Calculated properties

RPBE on rescaled PBEsol geometries predicts that a free-standing [111] NW (diameter 0.47 nm) of nickel (Fm$\bar{3}$m, No. 225) (longitudinal transport at 300 K, 10 atoms per period) (remark: not checked against measurements; a lower magnetic state may have been missed; very sensitive to the Fermi level) has a ballistic conductance of 2.42 G₀, an area-normalized ballistic conductance of 1.03 ×10¹⁵ S/m², a Sharvin conductance per unit area relative to the bulk value of 0.620, a σ/σ$_{bulk}$ in the constant relaxation time approximation with τ = τ$_{bulk}$ of 0.562 and a ratio of majority-spin to total ballistic conductance of 41 %. PBEsol on rescaled r2SCAN geometries gives a free-standing 1.36 nm diameter [110] nanowire of ScAl (Pm-3m) (36 atoms per repeat, as Al18Sc18, 300 K, current along the wire) (remark: not checked against measurements; functionals differ widely on its moments) a ballistic conductance of 3.72 G₀, an area-normalized ballistic conductance of 0.202 ×10¹⁵ S/m², a Sharvin conductance per unit area relative to the bulk value of 0.531, a σ/σ$_{bulk}$ in the constant relaxation time approximation with τ = τ$_{bulk}$ of 0.181 and a ratio of majority-spin to total ballistic conductance of 54 %.